* La6MoO12 [R-3, rhombohedral], at a pressure of 8 GPa: PET-MAD-S 1.6 (machine-learned potential) atomic volume 15 Å³ per atom